Computed values

We ran SG4 on Al2La4O (I4/mmm) (+2.4% shear strain between [110] and [001]) and found that its calculated bandgap energy is 0.0 eV.
We ran HSE06 on rhombohedral double perovskite BiBa2SbO6 and found that its calculated bandgap energy is 2.9 eV.